Calculated properties

HSE predicts that Ga2SiO5 [P-1] has a calculated E_g^dir of 5.68 eV.
revTPSS predicts that trigonal Ag₃GaAl₅ [P3m1] has a mass density of 6.00 g/cm³ and a density of states at the Fermi level of 0.34 per eV per atom.
r2SCAN+rVV10 predicts that rhombohedral Ag₃Au₃Ge₁₀P₁₂ [R3m] has a decomposition energy (negative if stable) of 24 meV atom⁻¹.
r2SCAN+U gives rhombohedral tricalcium tungstate [R3] a shear modulus of 58 GPa and a Young's modulus of 151 GPa.
r²SCAN predicts that tetragonal Pt₄HgZn₃ [P4/nmm] has a cell volume per atom of 15.3 A^3/atom.
Boltzmann equation in PET-MAD, on a structure that the potential relaxed and DFT didn't gives trigonal Pt₂TiO₆ [P321] (temperature: 300) an isotropic average of the lattice thermal conductivity κ_l at room temperature from MLP-based BTE calculations of 28.88 W/m-K, a largest principal value of the lattice thermal conductivity tensor at room temperature (machine learning interatomic potential, phonon BTE) of 34.78 W/m-K, a LTC in the most thermally resistive direction at room temperature from the phonon Boltzmann equation with MLIP force constants of 25.93 W/m-K, a max/min LTC anisotropy at room temperature (MLIP-BTE) of 1.34, an isotropic average of κ_l at room temperature in the absence of isotopic disorder (MLFF-based Boltzmann transport calculation) of 29.49 W/m-K and an average phonon linewidth-to-frequency ratio at room temperature from the Boltzmann transport equation with a machine-learned interatomic potential of 0.63 %.
HSE predicts that chalcopyrite zinc germanium diarsenide [I-42d] has a calculated E_g^dir of 1.02 eV. Measurements on it find a band gap of 1.16 eV (chalcopyrite).
r2SCAN+rVV10 gives rhombohedral K₂Cu₃S₂I [R-3m] a mass density of 3.45 g/cm³ and a cohesion energy of 3.57 eV per atom.
r²SCAN gives tetragonal magnesium cobaltite [P4₁22] a calculated band gap of 0.45 eV.
AMSET without the carriers' screening of phonons (r2SCAN's bands fitted to HSE06's, with spin-orbit coupling) gives orthorhombic ZrSn₂Se₄ [Pbam] (temperature: 900, bands: hse06, carriers: electrons, doping: 19) an AMSET-predicted Seebeck coefficient α at 900 K for 10¹⁹ cm⁻³ electron doping of -518 μV/K, a maximum n-type power factor at 900 K (AMSET) of 13.1 μW/(cm K²), a peak n-type thermoelectric power factor S²σ at 900 K along the most favorable axis, from AMSET of 38.3 μW/(cm K²), an AMSET peak σS² along the most favourable axis divided by σS² along the least favourable axis at equal n-type doping and 900 K of 141.1 and a peak n-type ZT at 900 K with an assumed lattice thermal conductivity of 0.84.
r²SCAN predicts that tetragonal AcNb₂O₆ [P4/mmm] has a lowest of the three principal plasma energies of 2.34 eV, an intermediate-to-maximum principal plasma frequency ratio of 1, a flat-surface solar absorptance of 68 %, a T_vis (daylight, 10 nm thick film) of 96 %, a −Re(ε)/Im(ε) at a wavelength of 633 nm of 0.00 and a reflectance (633 nm) of 5 %.
r²SCAN gives rhombohedral Fe₅Co₄Al [R3m] a maximum magnetic moment on an individual atom of 2.98 μ_B, a μ_0M of 2.02 T, a magnitude of the spin polarization at the Fermi level of 32 % and an energetic preference for ferromagnetism over the lowest-lying alternative ordering of 65 meV per magnetic atom.
r2SCAN+rVV10 predicts that rhombohedral Ag₂MgGeTe₄ [R-3m] has a total magnetic moment per atom of 0.00 μB/atom.
r²SCAN predicts that Ca3NdCu2Al2O10 [P21] (remark: 4f moments left out) has a total magnetic moment per atom of 0.00 μB/atom.
r2SCAN, from the optical spectrum predicts that trigonal KY₂S₃ [P-3m1] has an intraband plasma frequency of 3.11 eV.
r2SCAN+U predicts that rhombohedral MnGe(BO₃)₂ [R-3] (temperature: 300) has a 4-phonon to total scattering rate ratio τ_4ph⁻¹/τ_tot⁻¹ for heat-carrying modes (phonon BTE, r2SCAN+U, 300 K) of 4.6 % and a MFP above which phonons contribute half of κ_L at room temperature from the Boltzmann transport equation with r²SCAN+U of 44.5 nm.